DFT results

Compound & Symmetry & Theory & Result \\
\hline
ZrTa2Ir2Ga2 & R-3m, rhombohedral & r2SCAN meta-GGA & iridium electric field gradient (V_zz) 9.18 ×10²¹ V/m²; EFG asymmetry parameter η at the Ir site 0.00; Ir quadrupolar coupling constant C_Q (absolute value) 181 MHz; highest nuclear quadrupole resonance frequency of iridium 90.6 MHz \\
Ti4AuAlN2 & P-6m2 & r2SCAN meta-GGA & gold electric field gradient (V_zz) -36.0 ×10²¹ V/m²; EFG asymmetry parameter η at the Au site 0.00; Au quadrupolar coupling constant C_Q (absolute value) 476 MHz; highest nuclear quadrupole resonance frequency of gold 238 MHz \\
Mn2Co2NiPtGa2 & P-4m2, tetragonal & r2SCAN meta-GGA & platinum electric field gradient (V_zz) 1.25 ×10²¹ V/m²; EFG asymmetry parameter η at the Pt site 0.00 \\
Y2Ir2Si & C2/c, monoclinic & r2SCAN meta-GGA & iridium electric field gradient (V_zz) 35.1 ×10²¹ V/m²; EFG asymmetry parameter η at the Ir site 0.94; Ir quadrupolar coupling constant C_Q (absolute value) 693 MHz; highest nuclear quadrupole resonance frequency of iridium 395 MHz \\
RhAuZn2 & I4/mmm, tetragonal & r2SCAN meta-GGA & gold electric field gradient (V_zz) 19.2 ×10²¹ V/m²; EFG asymmetry parameter η at the Au site 0.00; Au quadrupolar coupling constant C_Q (absolute value) 254 MHz; highest nuclear quadrupole resonance frequency of gold 127 MHz \\
Ag6AuZn & Amm2, orthorhombic & r2SCAN meta-GGA & gold electric field gradient (V_zz) 2.99 ×10²¹ V/m²; EFG asymmetry parameter η at the Au site 0.01; Au quadrupolar coupling constant C_Q (absolute value) 39.5 MHz; highest nuclear quadrupole resonance frequency of gold 19.8 MHz \\
Cs5PtAu2 & Pbam, orthorhombic & r2SCAN meta-GGA & platinum electric field gradient (V_zz) 2.87 ×10²¹ V/m²; EFG asymmetry parameter η at the Pt site 0.68; gold electric field gradient (V_zz) 1.96 ×10²¹ V/m²; EFG asymmetry parameter η at the Au site 0.53; Au quadrupolar coupling constant C_Q (absolute value) 25.9 MHz; highest nuclear quadrupole resonance frequency of gold 13.5 MHz \\
RbHgSiTe3 & C2/m, monoclinic & r²SCAN+rVV10 & mercury electric field gradient (V_zz) -46.6 ×10²¹ V/m²; EFG asymmetry parameter η at the Hg site 0.21 \\
LaY2Mg3Ir2Pt & Amm2 & r2SCAN meta-GGA & lanthanum electric field gradient (V_zz) -0.93 ×10²¹ V/m²; EFG asymmetry parameter η at the La site 0.82; La quadrupolar coupling constant C_Q (absolute value) 4.63 MHz; highest nuclear quadrupole resonance frequency of lanthanum 0.921 MHz \\
Cr4Rh3Ir2 & C2/m, monoclinic & r2SCAN meta-GGA & iridium electric field gradient (V_zz) 6.44 ×10²¹ V/m²; EFG asymmetry parameter η at the Ir site 0.26; Ir quadrupolar coupling constant C_Q (absolute value) 127 MHz; highest nuclear quadrupole resonance frequency of iridium 64.2 MHz \\
TiPt2Zn & I4/mmm, tetragonal & r2SCAN meta-GGA & zinc electric field gradient (V_zz) 0.08 ×10²¹ V/m²; Zn quadrupolar coupling constant C_Q (absolute value) 0.242 MHz; highest nuclear quadrupole resonance frequency of zinc 0.073 MHz \\
YAu & Pnma, orthorhombic & r2SCAN meta-GGA & gold electric field gradient (V_zz) 17.9 ×10²¹ V/m²; EFG asymmetry parameter η at the Au site 0.81; Au quadrupolar coupling constant C_Q (absolute value) 237 MHz; highest nuclear quadrupole resonance frequency of gold 131 MHz \\
Ir3PtCu2B3 & Amm2, orthorhombic & r2SCAN meta-GGA & platinum electric field gradient (V_zz) -2.56 ×10²¹ V/m²; EFG asymmetry parameter η at the Pt site 0.92 \\
BaAu4Ge12 & Im-3, cubic & r2SCAN meta-GGA & gold electric field gradient (V_zz) 10.5 ×10²¹ V/m²; EFG asymmetry parameter η at the Au site 0.00; Au quadrupolar coupling constant C_Q (absolute value) 139 MHz; highest nuclear quadrupole resonance frequency of gold 69.5 MHz \\
Sr2PtZn2 & C2/m, monoclinic & r2SCAN meta-GGA & platinum electric field gradient (V_zz) 18.7 ×10²¹ V/m²; EFG asymmetry parameter η at the Pt site 0.66 \\
RuPtAl2 & P4/mmm & r2SCAN meta-GGA & ruthenium electric field gradient (V_zz) 0.83 ×10²¹ V/m²; Ru quadrupolar coupling constant C_Q (absolute value) 9.26 MHz; highest nuclear quadrupole resonance frequency of ruthenium 2.78 MHz; platinum electric field gradient (V_zz) 21.5 ×10²¹ V/m²; EFG asymmetry parameter η at the Pt site 0.00 \\
Sr2RhIrSi2 & P-4m2, tetragonal & r²SCAN+rVV10 & iridium electric field gradient (V_zz) 7.33 ×10²¹ V/m²; EFG asymmetry parameter η at the Ir site 0.00; Ir quadrupolar coupling constant C_Q (absolute value) 145 MHz; highest nuclear quadrupole resonance frequency of iridium 72.4 MHz \\
RbOsO4F & C2/m & r2SCAN meta-GGA & osmium electric field gradient (V_zz) 9.01 ×10²¹ V/m²; EFG asymmetry parameter η at the Os site 0.39 \\
Ni3IrB2 & C2/m & r2SCAN meta-GGA & iridium electric field gradient (V_zz) 16.6 ×10²¹ V/m²; EFG asymmetry parameter η at the Ir site 0.76; Ir quadrupolar coupling constant C_Q (absolute value) 327 MHz; highest nuclear quadrupole resonance frequency of iridium 179 MHz \\
PtGaSi & P4/nmm, tetragonal & r2SCAN meta-GGA & silicon electric field gradient (V_zz) -0.27 ×10²¹ V/m² \\
Na2CaHgSb2 & Pmc21, orthorhombic & r²SCAN+rVV10 & mercury electric field gradient (V_zz) 13.3 ×10²¹ V/m²; EFG asymmetry parameter η at the Hg site 0.75 \\
Pt2Ag2Au3 & C2/m & r2SCAN meta-GGA & platinum electric field gradient (V_zz) 1.28 ×10²¹ V/m²; EFG asymmetry parameter η at the Pt site 0.37 \\
La2Rh4PtSn3 & P-4m2, tetragonal & r2SCAN meta-GGA & platinum electric field gradient (V_zz) -3.89 ×10²¹ V/m²; EFG asymmetry parameter η at the Pt site 0.00 \\
Li2MnIrO6 & C2 & r²SCAN+U & iridium electric field gradient (V_zz) 6.92 ×10²¹ V/m²; EFG asymmetry parameter η at the Ir site 0.41 \\